Q: What does r²SCAN give for orthorhombic LaPd [Cmcm] (at the r2SCAN equilibrium geometry, lattice constants ordered a < c < b)?
A: The ballistic conductance per area (across the (111) plane) is 0.658 ×10¹⁵ S/m².